Computed values

We ran PET-OMat-S (machine-learned potential) on AlGa5Ru6 (Pmmm) and found that its K0 is 195 GPa. When barium-I is calculated with r2SCAN meta-GGA, the K0 is 9 GPa. Measurements on Ba (Im-3m) find a bulk modulus of 10.3 GPa (bcc). We ran PET-MAD-S 1.6 (machine-learned potential) on AsGaInN (P3m1) and found that its K0 is 90 GPa. We ran PET-MAD-S 1.6 (machine-learned potential) on Li3Cd3Ag6Sn4 (Cm) and found that its K0 is 56 GPa. We ran PET-MAD-S 1.6 (machine-learned potential) on ordered Mg0.25Cd0.5Hg0.25Se (Cm) and found that its K0 is 47 GPa. When ordered SnS1.5Te0.25Se0.25 (Pm) is calculated with PBE+D3(BJ), the K0 is 29 GPa. We ran PET-OMat-S (machine-learned potential) on Au (gold) and found that its K0 is 131 GPa. In experiments on Au (Fm-3m), the bulk modulus is 171.7 GPa (cubic, 298 K, adiabatic). When In2Al3GaN6 (P1) is calculated with DFT (PBEsol), the K0 is 176 GPa.